We ran r2SCAN molecular dynamics on one impact of a neutral 5 eV O atom on pristine monoclinic HfO2(-111) (incident along the normal, aimed at a point 0.1 Å from the highest Hf atom, on a line that passes 1.69 Å from O at the top and 0.10 Å from Hf 0.9 Å below the top, slab at 0 K) (remark: the total energy wasn't well conserved; one trajectory, not a mean) and found that its greatest recoil energy of any of the slab's O atoms is 1.30 eV and its greatest recoil energy of any of the slab's Hf atoms is 1.58 eV. When an O atom (bonded to 1 In, 1 Ga and 2 Zn; 2.66 Å from the defect) at interstitial H (charge -1; as H on metal; nearest metals Zn at 1.7 Å, In at 1.8 Å, Ga at 2.9 Å, Zn at 3.0 Å and In at 3.2 Å) in InGaZnO4 in the amorphous phase is calculated with r2SCAN meta-GGA (remark: such values missed their lab check; a learned potential made the glass; usually not the lowest form at this charge; includes a lasting rearrangement of the glass), the quadrupole coupling C_Q of ¹⁷O is 3.47 MHz and the field-gradient asymmetry η is 0.57. We ran PBE0-D3(BJ) on r2SCAN+rVV10 geometries on one Ar atom in bond-switch-generated a-SiO2 of normal density (at one cell's lowest site, centred 3.12 Å from the nearest atom of the undisturbed glass, closest contact Ar to O 3.16 Å) (remark: not checked against measurements; the glass is a bond-switching model) and found that its solution energy (from the free gas, negative if bound) is -0.19 eV. When hcp Ru(0001) on both sides of 7 S atoms per nm² (listed from the bottom up, close-packed rows parallel) is calculated with r2SCAN meta-GGA (remark: an idealized interface; a lower structure may exist), the mean Bader charge of the interlayer's S atoms is -0.54 e and the shortest S-Ru distance is 2.24 Å. When the reaction SiHCl3(g) → SiHCl2* + Cl* (dissociative adsorption) at two neighbouring rebonded atoms at a step's foot (bare Si and bare Si) on otherwise hydrogen-covered silicon (001)-(2×1) surface with SB steps in the rebonded configuration (4.73 nm² cell) is calculated with transition-state theory on HSE06-D3(BJ)//r2SCAN+rVV10 (remark: r2SCAN+rVV10 missed its lab check on barriers; a barrierless path may exist; a lower path may exist), the log10 of the rate of crossing the barrier in s⁻¹ (from the gas at 1 Torr, per free site, 400 °C) is 3.2, the log10 of the rate of crossing the barrier in s⁻¹ (from the gas at 1 Torr, per free site, 600 °C) is 3.0, the log10 of the rate of crossing the barrier in s⁻¹ (from the gas at 1 Torr, per free site, 800 °C) is 2.9, the log10 of the rate of crossing the barrier in s⁻¹ (from the gas at 1 Torr, per free site, 1000 °C) is 2.9, the log10 of the rate constant of crossing the barrier in s⁻¹ (from the adsorbed state, 400 °C) is 10.1 and the log10 of the rate constant of crossing the barrier in s⁻¹ (from the adsorbed state, 600 °C) is 10.7. When a Sb_C center in 4H-silicon carbide (4H polytype, hexagonal (h) C site, neutral, 1 unpaired electron, averaged over directions) is calculated with HSE06 (partly with r2SCAN force constants) + T-matrix and Boltzmann transport (remark: the same calculation in r2SCAN missed its lab check; leaves out scattering by the defect's spin or reorientation; from a small supercell, whose images affect the defect strongly), the lattice thermal conductivity at 300 K (1e17 defects/cm³) is 464 W/(m K), the lattice thermal conductivity at 300 K (1e18 defects/cm³) is 423 W/(m K), the lattice thermal conductivity at 300 K (1e19 defects/cm³) is 316 W/(m K) and the lattice thermal conductivity at 300 K (1e20 defects/cm³) is 150 W/(m K). When cyclo[C(CHCH)CCHCHCHCH]_ads → cyclo[C(CHCH)CCCHCHCH]_ads + H_ads at the molybdenum (321) surface is calculated with optB88-vdW//rev-vdW-DF2 (remark: not checked against measurements), the reaction energy (each species adsorbed separately) is -0.99 eV. We ran ωB97M-V//r2SCAN+rVV10 on the reaction N-H* + HfCl4 → N-HfCl3* + HCl at a full inhibitor layer of trichloro(propyl)silane (bound by Si(nPr)Cl3 + H* → SiC3H7Cl2* + HCl; 2.6 per nm²) on amorphous Si3N4 with 4.3 NH2 and 4.3 NH per nm² (1.16 nm² cell) (remark: not checked against measurements; its edge-sharing tetrahedra may be unusually reactive; one patch of a glass that a learned potential made; the slab has a lower form) and found that its reaction energy (from the separated reactants to the adsorbed products) is 0.25 eV and its reaction energy (from the separated reactants to the separated products) is 0.49 eV. When the gas-phase dissociative electron attachment e⁻ + GeMe2(NH2) → GeMe(NH2)⁻ + CH3 is calculated with r2SCAN-D4//ωB97X-D3(BJ) (remark: not checked against measurements), the thermochemical threshold energy at 0 K is 1.37 eV.